[r²SCAN] YAuSnTe3 (space group P2_1/m): r2SCAN band gap before spin-orbit correction = 0.63 eV
[r²SCAN] Ni4IrPt5 (space group P4/mmm): cell volume per atom = 13.4 Å³ per atom
[r²SCAN] La3RhPt2In3 (space group P-62m): mean Bader atomic volume of lanthanum = 21.9 Å3, mean Bader atomic volume of rhodium = 23.1 Å3, mean Bader atomic volume of platinum = 28.6 Å3, mean Bader atomic volume of indium = 22.8 Å3
[r2SCAN+rVV10] C24H24FeN6O2Se2 (space group P-1): μ_Fe = 3.43 Bohr magnetons
[r2SCAN+rVV10] C4H5F2NO2 (space group P21/c): computed direct gap E_g^dir = 6.07 eV
[r²SCAN] Cu8AgAl4 (space group Pmm2): Cu-3d N(E_F) per eV per Cu atom = 0.075, Ag-4d N(E_F) per eV per Ag atom = 0.045, Al-3p N(E_F) per eV per Al atom = 0.31
[r2SCAN+U] Sr4MnFe3O12 (space group Im-3m): dip position in the reflection spectrum = 580 nm, reflectance R(λ_dip) = 19 %
[r²SCAN] Sr2ZnIn (space group Fm-3m): cell volume per atom = 31.7 Å³ per atom
[r²SCAN] Rb2Cr2O7 (space group C2/c): Rb 4p electron count per atom (filled states) = 6.0, band center ε_4p − E_VBM of occupied Rb states = -7.86 eV, Cr 3d electron count per atom (filled states) = 3.9, band center ε_3d − E_VBM of occupied Cr states = -3.32 eV, O 2p electron count per atom (filled states) = 4.7, band center ε_2p − E_VBM of occupied O states = -1.81 eV
[r²SCAN] YSn2 (space group Cmmm): density of states at the Fermi level with spin-orbit coupling = 0.37 per eV per atom
[r²SCAN] YCo2Si (space group Cmcm): elastic tensor component C44 = 67.7 GPa, elastic tensor component C55 = 94.0 GPa, elastic tensor component C66 = 67.9 GPa
[r²SCAN] CaTaRu2 (space group P4/mmm): mean Bader atomic volume of calcium = 12.5 Å3, mean Bader atomic volume of tantalum = 13.3 Å3, mean Bader atomic volume of ruthenium = 22.1 Å3